Computed values

ωB97X-D3(BJ) run on gas-phase reaction RuO4 + SiH(OSiH3)3 → RuO2(OSi(OSiH3)3)(OH), second reactant: a molecular model of a hydride; surface modeled: silica finished: H-Si distance (broken bond, in the product) = 3.77 Å, H-Si Mayer bond order (broken bond, in the product) = 0.00, H-O distance (new bond in the product) = 0.97 Å, H-O Mayer bond order (new bond in the product) = 0.93, Si-O distance (new bond in the product) = 1.65 Å, Si-O Mayer bond order (new bond in the product) = 1.07
ωB97X-D3(BJ) run on gas-phase addition of SiH4 to MoOCl3 to form Mo(SiH3)(OH)Cl3 finished: H-Si distance (broken bond, in the product) = 4.62 Å, H-Si Mayer bond order (broken bond, in the product) = 0.00, Mo-Si distance (new bond in the product) = 2.53 Å, Mo-Si Mayer bond order (new bond in the product) = 0.92, H-O distance (new bond in the product) = 0.97 Å, H-O Mayer bond order (new bond in the product) = 0.93